B replacing Si at the coincidence heterointerface of the tetragonal polymorph of MoSi2, (110) face, and the N-terminated (0001) face of WC-prototype TaN (one solute atom per 0.71 nm², matched at 4:9 surface cells, rotated by 0.1°, TaN strained by 2.8% and 2.5%) was studied in RPBE (remark: not checked against measurements; an idealized interface, with no sites tried inside the TaN), where its segregation energy from a substitutional site in bulk MoSi2 (negative if bound) (most stable site) equals -0.97 eV.